| crystal | space group | case | theory | remark | result |
|---|---|---|---|---|---|
| bare Ru(0001) | - | reaction Ru(tmm)(CO)3 → C7H5O3Ru* + H* (by C-H scission; Ru(tmm)(CO)3 = tricarbonyl(trimethylenemethane)ruthenium) at a full inhibitor layer of 3-hexyne (bound by hexyne → C6H9* + ½ H2; 3.2 per nm²), less one molecule per cell,, 1.57 nm² cell, gas at 10 Pa | transition-state theory on optB88-vdW//r2SCAN+rVV10 | not checked against measurements; assumes that the H is carried off; with estimated vibrations | log10 of the site-normalized net reaction rate in s⁻¹ at 150 °C, with competing channels neglected -10.9; log10 of the site-normalized net reaction rate in s⁻¹ at 250 °C, with competing channels neglected -9.0; log10 of the site-normalized net reaction rate in s⁻¹ at 350 °C, with competing channels neglected -7.8 |
| unsupported 3-cation-layer HfO2 (011) slab cleaved from the monoclinic P21/c phase | - | before adsorption | r2SCAN+rVV10 | not checked against measurements | average cation Bader charge in cation layer 1 (counted from the surface with the higher vacuum level) 2.59 e; average cation Bader charge in cation layer 2 (counted from the surface with the higher vacuum level) 2.61 e; average cation Bader charge in cation layer 3 (counted from the surface with the higher vacuum level) 2.56 e |
| O3 adsorbed on OH-terminated amorphous SiO2 (4.1 OH nm⁻²) | - | adsorbed as the whole molecule, 0.69 per square nanometre | r2SCAN+rVV10 | one small patch, and a learned potential made the glass; the surface is metastable, as it has a lower form | substrate deformation energy E_def,sub 0.03 eV; adsorbate deformation energy 0.00 eV; interaction energy of the strained adsorbate and surface in the distortion/interaction analysis -0.42 eV; dispersion component of the adsorption energy from the nonlocal correlation functional -0.16 eV; ΔZPE_ads 0.03 eV; highest harmonic ν̃ of the adsorbate 1236 cm-1 |
| gaseous GeMe2F2 | - | name: difluorodimethylgermane | r2SCAN-D4//ωB97X-D3(BJ) | not checked against measurements | vertical ionisation energy (VIE) 10.83 eV; ionization energy (adiabatic) 10.25 eV |
| (2×1)-reconstructed Si(100) with each dimer capped by one NH2 and one H (NH2 groups all on the same side of the row) | - | reaction NH2* + aniline → NHPh* + NH3, 1.18 nm² supercell, gas pressure 10 Pa | transition-state theory on r2SCAN+rVV10 | this method missed its lab check on sticking probabilities; with estimated vibrations | Arrhenius activation energy Ea with the adsorbed state as initial state, T = 250 °C 1.35 eV; log10(A / s⁻¹) for the reaction from the adsorbed state at 250 °C 11.4; log k (base 10, k in s⁻¹) for the surface reaction from the adsorbed state at 250 °C -1.7; log10(k_rev/s⁻¹) at 250 °C -0.1; log10 of the reaction probability per surface collision at 250 °C -13.3 |
| the gas-phase reaction Hf(NCO)(OMe)3 → Hf(OMe)3 + NCO | - | - | a collision-limit estimate on PBE0-D3(BJ) | not checked against measurements | common logarithm of an upper bound on the high-pressure-limit rate constant in s⁻¹ at 200 °C -36.6; common logarithm of an upper bound on the high-pressure-limit rate constant in s⁻¹ at 300 °C -26.6; common logarithm of an upper bound on the high-pressure-limit rate constant in s⁻¹ at 400 °C -19.5 |
| F adatom on a freestanding 2H-MoS2 monolayer | - | - | rev-vdW-DF2 | not checked against measurements | neutral defect formation energy referenced to F2 gas -0.55 eV |
| β-Si3N4 | - | Ta dopant on a Si site, lowest-energy configuration for each charge state | r2SCAN | the supercell may bias an open shell's anisotropy; not checked against measurements | dE_f/dε for biaxial strain in the (001) plane, tension positive, q = 0 -186 meV/%; strain sensitivity of the defect formation energy under [100] uniaxial tensile stress, signed minimum over orientations (q = 0) -114 meV/%; strain derivative of the defect formation energy for uniaxial stress along [100] (tensile strain positive), charge state 0, maximum over defect orientations 4 meV/% |
| AlN (wurtzite), Mg content 16.7% and Si content 16.7% of cation sites | - | (0001)-oriented film at -1% biaxial strain, single Al32Mg8Si8N48 special quasirandom structure, monodomain | r2SCAN+rVV10 | not checked against measurements | elastic tensor component C11 394 GPa; elastic tensor component C12 148 GPa; elastic tensor component C13 107 GPa; elastic tensor component C33 375 GPa; elastic tensor component C44 110 GPa |
| ZnGaInO4 | P2/m | Li–F complex (Li_Zn–F_O), cations ordered, energetically most favourable configuration at each charge | HSEsol | not checked against measurements | relaxation volume (charge state +1, electron reservoir at the VBM) 1.4 Å³; relaxation volume in charge state +1 with the Fermi level at the conduction band minimum 5.1 Å³ |
| reaction Ir(C2H4)2Cp(g) + 9 HCOOH(g) → Ir(s) + 18 CO(g) + 31/2 H2(g) | - | - | ωB97M-V with measured sublimation enthalpies | this method missed its lab check | ΔrH(298 K) 13.22 eV |
| Mo(NH2)(HF)F2* → Mo(NH2)F2* + HF* on the Mo/N-terminated β-Mo2N(001) surface | - | - | optB88-vdW//rev-vdW-DF2 | the same calculation in rev-vdW-DF2 missed its lab check | energy barrier for the surface reaction from the adsorbed initial state 0.16 eV |
| an O vacancy near the interface of monoclinic HfO2(001) on amorphous SiO2 | - | 0.8 Å into the monoclinic HfO2 from interface 2, at a site bonded to 2 Hf | HSE06 | one site in one model; this method missed its lab check | defect effective U parameter centered on charge state +1 0.55 eV; defect effective U parameter centered on charge state 0 1.22 eV |
| t-phase HfO2 (P42/nmc) doped with 6.25% Nb (cation-site basis) and 3.12% N (anion-site basis) | - | zero external stress, random alloy modelled by one Hf30Nb2O62N2 SQS | r2SCAN | not checked against measurements; the tetragonal cell has distorted in this method | shortest axis of the pseudocubic unit cell 5.062 Å; intermediate edge length of the pseudocubic cell 5.088 Å; longest pseudocubic lattice constant 5.212 Å |
| gas-phase reaction Y(NEt2)3 → YH(NEt2)2 + EtN=CHMe | - | - | CCSD(T)//PBE0-D3(BJ) | not checked against measurements | ΔH(298 K) of reaction 185.3 kJ/mol |
| thermal ALD of WSi2 on Si-terminated tetragonal WSi2(112) from WBr5, then Si3H8 | - | doses: 10 Pa for 2 s then 100 Pa for 10 s, with 5 s purges | a mean-field microkinetic model on rev-vdW-DF2 (worse than guessing on published processes) | this model missed its lab check; growth from the precursor alone may be false; some by-products' volatility is assumed; whether it grows is reversed if a metal atom can join or leave the film with one halogen; saturation is unsure, as dense layers rebuild the surface; rests on which adsorbates are assumed to crowd each other; by-products leave only because the model's crowding weakens their binding; a dose's limit may be the assumed depth at some temperatures; near this end, growth may be false, as it's under a layer whose volatility is assumed | minimum temperature of the ALD window, scanned from 50 to 400 °C 225 °C |
| scission of SiHF* into SiF* and H* on Si-terminated MnP-type RhSi(011) (cell axes ordered b < a < c) | - | - | harmonic transition-state theory on rev-vdW-DF2 | this method missed its lab check on barriers | log10 of the rate constant of the forward reaction in s⁻¹ at 200 °C 8.5; log10 of the rate constant of the forward reaction in s⁻¹ at 300 °C 9.2; log10 of the rate constant of the forward reaction in s⁻¹ at 400 °C 9.7; log10 of the reverse rate constant in s⁻¹ at 300 °C, per site at unit coverages 9.8 |
| wz-Al0.83Sc0.17N with a cation-site In concentration of 8.33% | - | fully relaxed, single Al36Sc8In4N48 SQS, single domain | LDA | not checked against measurements | elastic tensor component C11 327 GPa; elastic tensor component C12 148 GPa; elastic tensor component C13 128 GPa; elastic tensor component C33 272 GPa; elastic tensor component C44 96 GPa |
| deformation-type (intrinsic) stacking fault on (111) in a random fcc Ag0.833Mg0.167 alloy | - | in the absence of segregation | r2SCAN | this method missed its lab check | stacking fault energy 7.5 mJ/m² |
| amorphous phase of In-Ga-Zn-O with 1:3:2 cation stoichiometry | - | O atom (neighbours Ga at 1.85 Å (which has 4 O), Zn at 1.90 Å (4 O), Zn at 1.92 Å (4 O), In at 2.63 Å (4 O); 3.37 Å from the defect) at an O vacancy holding one H (charge -1; as H on metal; the missing O was bonded to 2 In and 1 Ga; nearest metals In at 1.4 Å, In at 1.8 Å, Ga at 2.3 Å, Zn at 3.4 Å and Zn at 3.4 Å) | HSE06 on r2SCAN geometries | such values missed their lab check; a learned potential made the glass; metals trap two of the electrons, and in HSE06 such forms are almost never as stable as charge +1 | C_Q(¹⁷O) 3.96 MHz; quadrupole asymmetry parameter η 0.64 |
| reaction Zn(hfac)* → Zn* + hfac* on Rh(111) | - | hfac: hexafluoroacetylacetonate | rev-vdW-DF2 | - | breaking Zn-O bond distance at the TS 2.72 Å; rigid-slab imaginary frequency at the first-order saddle point, given as a positive number 40 cm-1; net atomic Bader charges summed over the adsorbate in the transition state -0.72 e; ZPE correction to the forward barrier -0.02 eV |
| amorphous GaZnO_x (Ga/Zn = 1/1) | - | Ga atom (bonded to 4 O at 1.83 to 1.86 Å), undefected host, quenched structure no. 2 | HSE06 on r2SCAN geometries | such values missed their lab check; a learned potential made the glass; the sign means little, as η is near 1 | C_Q(⁷¹Ga) -12.9 MHz |
| AlMe3 adsorbed on bare WC(0001), ending in W | - | coverage 1.14 per nm², reacted: split into AlC2H6 (on W) and CH3 (on W), 1 Al-C bond opened | vdW-DF2 | the same calculation in r2SCAN+rVV10 missed its lab check; counts from the monomer, though the vapour can be largely dimers; other products may be lower | reactive adsorption energy from the gas (negative if exothermic) -1.56 eV |
| 4H-SiC | - | Mn dopant on a Si site, lowest-energy configuration for each charge state | HSE06 | not checked against measurements | relaxation volume ΔV_rel of the 0 charge state 3.2 Å³; dE_f/dε for biaxial strain in the (001) plane, tension positive, q = 0 -17 meV/%; formation energy change per unit tensile strain under [100] uniaxial stress, defect charge 0 -7 meV/% |
| IrO2 | P42/mnm | Ru solute, element-rich limits at μi = μi(pure element) or where a vacancy formation energy reaches zero, other compounds neglected | RPBE on r2SCAN geometries | not checked against measurements | equilibrium activation energy for diffusion by the interstitial mechanism, relative to its most stable site (Ir-rich limit) 5.66 eV; equilibrium activation energy for diffusion by the interstitial mechanism, relative to its most stable site (O-rich limit) 7.49 eV |
| V_O near the HfO2/Si(001) interface | - | depth 5.3 Å in a-HfO2 from interface 1, top Si(001) face/HfO2, site bound to 3 Hf | TASK | one site in one model; one charge is only metastable; the defect moves or rebonds away from this site; not converged with the cell's size; a lower structure may be missing; the same calculation in HSE06 missed its lab check | ε(+2/+1) − E_VBM, Si 2.26 eV |
| In2O3 in the amorphous phase | - | O atom (bonded to 3 In; 3.33 Å from the defect) at interstitial H (charge -1; as H on metal; nearest metals In at 1.8 Å, In at 2.0 Å, In at 2.8 Å, In at 3.2 Å and In at 3.3 Å) | HSE06 on r2SCAN geometries | such values missed their lab check; a learned potential made the glass; usually not the lowest form at this charge | C_Q(¹⁷O) 5.28 MHz |
| the aqueous conversion of [Sn(H2O)5]²⁺ (roughly square pyramidal, singlet) to [Sn(H2O)4]²⁺ (seesaw, singlet) | - | balanced by liquid water | ωB97M-V/SMD//B3LYP-D4 with no outer waters | not checked against measurements | ΔG°(25 °C) 3.4 kJ/mol |
| fluorine-doped silicate glass (SiOF) with 7 at% F (Si36F8O68 supercell) | - | one Ne atom, single-cell bottleneck, center-to-nearest-atom distance 2.44 Å in the pristine glass, closest approach 2.61 Å between Ne and F | r2SCAN+rVV10 | not checked against measurements; the glass is a bond-switching model; the top is approximate, as no saddle converged | Ea for permeation (highest transition state on the easiest route through the glass vs. the free gas) -0.03 eV; diffusion barrier (highest point on the lowest-barrier path through the glass, relative to the lowest-energy site) 0.12 eV; ΔZPE (permeation barrier) 0.02 eV |
| TaI* + H* → Ta* + HI* on the aluminum-terminated (110) surface of Al3Ta | - | - | r2SCAN+rVV10//rev-vdW-DF2 | the same calculation in rev-vdW-DF2 missed its lab check; a lower minimum lies just before the saddle | E_act vs. separately adsorbed reactants 2.29 eV |
| reaction CH3C* → CH3* + C* on Si-terminated ZrSi2(021) (axes c < a < b) | - | - | harmonic transition-state theory on RPBE//rev-vdW-DF2 | - | log10 of the rate constant of the forward reaction in s⁻¹ at 200 °C -3.0; log10 of the rate constant of the forward reaction in s⁻¹ at 300 °C -0.3; log10 of the rate constant of the forward reaction in s⁻¹ at 400 °C 1.7; log10 of the reverse rate constant in s⁻¹ at 300 °C, per site at unit coverages -3.2 |
| gas-phase reaction Al(CH2CHCH2)(C2H5)2 → AlH(CH2CHCH2)(C2H5) + C2H4 | - | - | ωB97M-V//PBE0-D3(BJ) | this method missed its lab check | enthalpy change for the reaction at 298 K 119.9 kJ/mol |